HSE06 gives Pb15ZnTe16 (space group Im-3m) a net magnetic moment μ of 0.00 μ_B/atom.

r2SCAN gives InSiSe$_3$ (space group R-3) a net magnetic moment μ of 0.00 μ_B/atom.

r2SCANh gives Zn$_{15}$BO$_{16}$ (space group Cm) a net magnetic moment μ of 0.00 μ_B/atom.

PBEsol predicts that cubic indium(III) phosphide (space group F-43m) has a net magnetic moment μ of 0.00 μ_B/atom.

r2SCAN gives copper antimony disulfide (space group Pnma) a net magnetic moment μ of 0.00 μ_B/atom.

r2SCAN predicts that Y$_2$ZrCo$_2$ (space group Immm) has a net magnetic moment μ of 0.00 μ_B/atom.

r2SCAN predicts that Fe5Sn (space group Cmmm) has a net magnetic moment μ of 2.18 μ_B/atom.

r2SCAN gives Sc$_3$Ag$_4$Al$_4$ (space group Immm) a net magnetic moment μ of 0.00 μ_B/atom.

HSEsol gives MgZn$_7$O$_8$ (space group Cm) a net magnetic moment μ of 0.00 μ_B/atom.

r2SCAN+D4 predicts that Sb4Te3Se3 (space group Cm) has a net magnetic moment μ of 0.00 μ_B/atom.

r2SCAN+D4 gives Cu$_2$MoBr$_6$ (space group R-3) a net magnetic moment μ of 0.22 μ_B/atom.

r2SCAN gives CaNi$_6$Ge$_4$ (space group P-6m2) a net magnetic moment μ of 0.00 μ_B/atom.

r2SCAN predicts that BaCu$_2$GeS$_4$ (space group P3$_1$21) has a net magnetic moment μ of 0.00 μ_B/atom.

r2SCANh predicts that RhAsSe (space group P213) has a net magnetic moment μ of 0.00 μ_B/atom.

r2SCAN+rVV10 gives Ba$_2$Cd$_3$Bi$_4$ (space group Cmce) a net magnetic moment μ of 0.00 μ_B/atom.

r2SCAN+rVV10 gives M'-type yttrium tantalate a net magnetic moment μ of 0.00 μ_B/atom.

r2SCAN predicts that CoGa$_4$ (space group Im-3m) has a net magnetic moment μ of 0.21 μ_B/atom.

HSE06 predicts that Y$_2$ScN$_3$ (space group C2/c) has a net magnetic moment μ of 0.00 μ_B/atom.

r2SCAN+rVV10 gives ThTaGe$_2$ (space group Pnma) a net magnetic moment μ of 0.00 μ_B/atom.

r2SCAN+rVV10 predicts that Lu$_3$As$_2$Se (space group P-3m1) has a net magnetic moment μ of 0.00 μ_B/atom.

HSE06 predicts that Tl$_2$Cu$_2$SnTe$_4$ (space group Ibam) has a net magnetic moment μ of 0.00 μ_B/atom.

r2SCAN gives Ir8As23S (space group Pm) a net magnetic moment μ of 0.00 μ_B/atom.

r2SCAN+rVV10 predicts that InSiTe$_3$ (space group R-3) has a net magnetic moment μ of 0.00 μ_B/atom.

r2SCAN+rVV10 predicts that La$_2$I$_3$Cl$_3$ (space group Cm) has a net magnetic moment μ of 0.00 μ_B/atom.

r2SCAN+D4 predicts that Ta$_2$Te$_3$ (space group C2/m) has a net magnetic moment μ of 0.00 μ_B/atom.

r2SCAN predicts that YNiCuSi2 (space group I-4m2) has a net magnetic moment μ of 0.00 μ_B/atom.

r2SCAN predicts that RbC4O4N3H2 (space group P21/c) has a net magnetic moment μ of 0.00 μ_B/atom.

r2SCAN gives SrCdGeS$_4$ (space group Ama2) a net magnetic moment μ of 0.00 μ_B/atom.

r2SCAN gives Mn12Ge5 (space group I4/m) a net magnetic moment μ of 0.87 μ_B/atom.

r2SCAN predicts that TaNi$_3$Ir$_4$ (space group I4/mmm) has a net magnetic moment μ of 0.16 μ_B/atom.

r2SCAN gives Tl$_3$GeF$_7$ (space group P4/mbm) a net magnetic moment μ of 0.00 μ_B/atom.

r2SCAN+U predicts that LiV4O10 (space group P-1) (remark: the magnetic order is undecided) has a net magnetic moment μ of 0.07 μ_B/atom.